Calculated properties

Within DFT-PBEsol, the (10-10) surface plane of indium aluminum arsenide In2AlAs3 (No. 164) (16.9 Å slab) is found to have a mean NN distance of 2.633 Å, a distance between the top and bottom atomic planes of the slab of 15.82 Å and a smallest interatomic separation of 2.418 Å.
The (1 1 0) surface plane of La-Ir-Pd compound La2IrPd (No. 225) (5.0 Å slab) was studied in DFT (r2SCAN), where its mean NN distance equals 2.801 Å, its distance between the top and bottom atomic planes of the slab equals 2.710 Å and its smallest interatomic separation equals 2.754 Å.
The (1 1 0) surface plane of Rh-Ni-Al compound RhNiAl2 (No. 225) (8.3 Å slab) was studied in DFT (r2SCAN), where its mean NN distance equals 2.477 Å, its distance between the top and bottom atomic planes of the slab equals 6.411 Å and its smallest interatomic separation equals 2.416 Å.
The (1 1 0) surface plane of Au-Cu-Sn compound Au2CuSn3 (No. 63) (8.3 Å slab) was studied in DFT (r2SCAN), where its mean NN distance equals 2.681 Å, its distance between the top and bottom atomic planes of the slab equals 7.400 Å and its smallest interatomic separation equals 2.474 Å.
The (1 1 0) surface plane of sodium lithium zinc selenide NaLiZnSe2 (No. 12) (15.2 Å slab) was studied in hybrid DFT (HSE06), where its mean NN distance equals 2.532 Å, its distance between the top and bottom atomic planes of the slab equals 14.65 Å and its smallest interatomic separation equals 2.294 Å.
The (10-11) surface plane of zirconium titanium antimonide ZrTi6Sb6 (No. 191) (12.9 Å slab) was studied in DFT (r2SCAN), where its mean NN distance equals 2.798 Å, its distance between the top and bottom atomic planes of the slab equals 11.71 Å and its smallest interatomic separation equals 2.701 Å.
Within DFT (r2SCAN), the (0 1 0) surface plane of yttrium antimonide Y2Sb (No. 62) (8.6 Å slab) is found to have a mean NN distance of 3.087 Å, a distance between the top and bottom atomic planes of the slab of 6.810 Å and a smallest interatomic separation of 3.022 Å.
Within hybrid DFT (HSE06), the (10-10) surface plane of strontium nickel oxide SrNiO3 (No. 186) (9.3 Å slab) is found to have a mean NN distance of 1.984 Å, a distance between the top and bottom atomic planes of the slab of 7.543 Å and a smallest interatomic separation of 1.839 Å.